Computed values

HSE06 on r2SCAN geometries gives an O atom (bonded to 2 In and 1 Ga; 2.49 Å from the defect) at an O vacancy (charge +2; the missing O was bonded to 2 In and 2 Zn; nearest metals In at 2.2 Å, In at 2.4 Å, Zn at 2.7 Å, Zn at 2.9 Å and Zn at 3.1 Å) in amorphous InGaZnO<sub>4</sub> generated with a cooling rate of 270 K/ps (remark: such values missed their lab check; a learned potential made the glass) a ¹⁷O C_Q of 4.71 MHz.